[r²SCAN+rVV10] monoclinic SnN2F2 (space group Cm): energy separation between the two highest valence bands = 2.84 eV
[DFT-r2SCAN] tetragonal Ba2InO3Cl (space group P4/nmm): energy separation between the two highest valence bands = 0.00 eV
[DFT-r2SCAN] triclinic Rb2Al2O(AsO4)2 (space group P-1): energy separation between the two highest valence bands = 0.00 eV
[DFT-r2SCAN] Tl2TiBr2F4 (space group I4/mmm): energy separation between the two highest valence bands = 0.00 eV